O vacancy decorated with NH near the interface of amorphous Al2O3 on amorphous InGa3Zn2O8, 0.7 Å deep in a-Al2O3, measured from interface 1; TASK (remark: one site in one model; a metastable level in HSE06; includes a wider rearrangement of the stack; the same calculation in HSE06 missed its lab check); defect level (+2/+1) above E_V of a-InGa3Zn2O8: 1.12 eV
O vacancy near the amorphous HfO2/amorphous InGa3Zn2O8 interface, a-HfO2 side, 5.5 Å from interface 2, site with 4 Hf nearest neighbors; r2SCAN (remark: one site in one model; one charge is only metastable; a nearby site is lower; a lower state of another sort isn't counted; a lower structure may be missing; the same calculation in HSE06 missed its lab check); defect level (+2/+1) above E_V of a-InGa3Zn2O8: 2.24 eV